DFT results

Co3Sn2S2 in R-3m, (0001) surface, ending in half a plane of Sn over S / r²SCAN / moment within spheres of topmost atoms (Co) 0.40 μB
FeTi2(PO4)3 in R-3c, (10-11) surface, ending in half a plane of PO2 over O / r²SCAN / moment within spheres of topmost atoms (Fe) 3.38 μB
MgNi4O8 in R-3m, (10-14) surface, ending in half a plane of Ni over 2 O / r2SCAN+U / moment within spheres of topmost atoms (Ni) 0.08 μB
(31-1) monoclinic Co3In2O8 surface in C2/m, top layer 2 O, then Co / r²SCAN / moment within spheres of topmost atoms (Co) 1.87 μB
(010) orthorhombic Ba3CoRu2O9 surface in Cmcm, top layer a half layer of Ba2Co2, then O / r2SCAN+U / moment within spheres of topmost atoms (Co) 2.32 μB / moment within spheres of topmost atoms (Ru) 1.36 μB
(20-1) monoclinic MnTe2S6 surface in C2/m, top layer 2 S, then S / r2SCAN+rVV10 / moment within spheres of topmost atoms (Mn) 2.92 μB
(100) orthorhombic Sr2Cu3O5 surface in Cmmm, top layer Sr2Cu3O5, then Sr2Cu3O5 / r²SCAN / moment within spheres of topmost atoms (Cu) 0.44 μB
(110) tetragonal Co2FeAl surface in P4/mmm, top layer Co2FeAl, then Co2FeAl / r²SCAN / moment within spheres of topmost atoms (Co) 1.56 μB / moment within spheres of topmost atoms (Fe) 3.06 μB
(110) cubic CoS2 surface in Pa-3, top layer S, then Co2S2 / r²SCAN / moment within spheres of topmost atoms (Co) 0.84 μB
Mn(OH)Cl in Pnma, (101) surface, ending in Cl over Cl and H / r2SCAN+U+rVV10 / moment within spheres of topmost atoms (Mn) 4.19 μB
(101) orthorhombic LaCrSe3 surface in Pnma, top layer Se, then La / r²SCAN / moment within spheres of topmost atoms (Cr) 3.00 μB
(011) triclinic MgFe(CO3)2 surface in P-1, top layer 2 O, then MgFeC2O2 / r2SCAN+U / moment within spheres of topmost atoms (Fe) 3.42 μB
(10-14) rhombohedral MnCN2 surface in R-3m, top layer N, then MnC / r²SCAN / moment within spheres of topmost atoms (Mn) 3.80 μB
(10-10) hexagonal Y3MnAlS7 surface in P6_3, top layer a half layer of Mn, then S / r²SCAN / moment within spheres of topmost atoms (Mn) 3.94 μB
(110) orthorhombic Rb3Cu2Cl7 surface in Ccce, top layer Cl (out of RbCl2), then RbCl (out of RbCl2) and Cl / r2SCAN+rVV10 / moment within spheres of topmost atoms (Cu) 0.51 μB
(10-10) rhombohedral CrTi3S6 surface in R-3, top layer CrTi3S6, then CrTi3S6 / r²SCAN / moment within spheres of topmost atoms (Cr) 3.28 μB